[r2SCAN meta-GGA] Ca₃Pb (Pm3̄m, no. 221): mean net atomic charge of Ca from Bader analysis = 1.16 e, mean net atomic charge of Pb from Bader analysis = -2.59 e
[r²SCAN+rVV10] C₁₃H₂₃BrO (P2₁, no. 4): mean net atomic charge of C from Bader analysis = 0.05 e, mean net atomic charge of H from Bader analysis = 0.03 e, mean net atomic charge of O from Bader analysis = -1.15 e, mean net atomic charge of Br from Bader analysis = -0.24 e
[r²SCAN+rVV10] Fr2LiSbBr6 (Fm-3m): mean net atomic charge of Fr from Bader analysis = 0.87 e, mean net atomic charge of Li from Bader analysis = 0.91 e, mean net atomic charge of Sb from Bader analysis = 1.46 e, mean net atomic charge of Br from Bader analysis = -0.68 e
[r2SCAN meta-GGA] MgFe₃Ru₃P₄ (P6̄m2, no. 187): mean net atomic charge of Mg from Bader analysis = 1.66 e, mean net atomic charge of Fe from Bader analysis = 0.60 e, mean net atomic charge of Ru from Bader analysis = -0.28 e, mean net atomic charge of P from Bader analysis = -0.65 e